According to LAK on r2SCAN geometries, an H that isn't a hydroxyl's at interstitial H (charge 0; with a neutral H atom or a hole on O) in amorphous In-Ga-Zn oxide (In:Ga:Zn = 2:1:2) (remark: a learned potential made the glass; such forms are almost never the stable ones; most sites ionize in HSE06) has an isotropic ¹H hyperfine coupling (mean over 6 sites) of 772 MHz, an isotropic ¹H hyperfine coupling (lowest of 6 sites) of 520 MHz, an isotropic ¹H hyperfine coupling (highest of 6 sites) of 976 MHz and a scatter (1σ) of the isotropic ¹H hyperfine coupling (over 6 sites) of 162 MHz.